- WF6* on Si-terminated tetragonal WSi2(112) with H* preadsorbed at 7.2 nm⁻², 1.24 nm² cell: rev-vdW-DF2 (remark: the layer rearranges into a higher form than its reference, and a lower one may exist) nearest-neighbour F_ads–Si_surf distance 1.72 Å, max. W-F bond length (adsorbate) 2.28 Å